{"formula": "beta-tin Si", "xc": "PET-MAD-S 1.6 (machine-learned potential)", "relative energy E_rel (reference: R-3 structure) [meV per atom]": 214.4}
{"formula": "Ba2LaSbO6", "sg": "Fm-3m", "xc": "DFT-PBE", "relative energy E_rel (reference: R-3 structure) [meV per atom]": 12.48}